Computed values

HSE06+D3 gives C8H8N2O2 (C2/c) (at 3 GPa) an electron effective mass of 1.47 mₑ.
HSE06+D3 gives CdSb2S4 (R-3m) an electron effective mass of 0.25 mₑ.
HSE06 hybrid DFT predicts that InAl5P2As4 (P3m1) has an electron effective mass of 0.32 mₑ.
SCAN gives Mg4CdS3Te2 (Imm2) an electron effective mass of 0.26 mₑ.
LAK gives chalcopyrite MgSiP2 (-3% uniaxial deformation along [110]) an electron effective mass of 0.36 mₑ.
r2SCAN meta-GGA predicts that GaTlF6 (R-3) has an electron effective mass of 0.57 mₑ.
DFT (PBEsol) gives alpha-quartz GeO2 (P3121) (+1.5% uniaxial deformation along [1-100]) an electron effective mass of 0.40 mₑ.
PBEsol+U gives CsInZnF6 (P312) an electron effective mass of 0.62 mₑ.
r2SCAN meta-GGA gives CsAlS2 (C2/c) (-2.25% uniaxial strain along [010]) an electron effective mass of 0.34 mₑ.
GLLB-SC gives B8P6SbAs (Amm2) (-3.6% [001] uniaxial strain, lateral dimensions fixed) an electron effective mass of 0.30 mₑ.
r2SCAN meta-GGA gives Zn5MgS5Se (P3m1) an electron effective mass of 0.19 mₑ.
r2SCAN meta-GGA gives VSrAsO6 (P312) an electron effective mass of 1.11 mₑ.
rVV10 gives C30H36Br2N2O4 (P-1) (at 0.5 GPa) (remark: doubtful: the cell isn't fully relaxed) an electron effective mass of 3.38 mₑ.
HISS+SOC gives C10H8Br2Cl2N2Pd (P-1) (remark: doubtful) an electron effective mass of 2.15 mₑ.
r2SCAN meta-GGA gives AgYSe2 (P-421m) an electron effective mass of 0.38 mₑ.
r2SCAN meta-GGA gives ordered Cs0.5Na0.5Br (P4/nmm) an electron effective mass of 0.37 mₑ.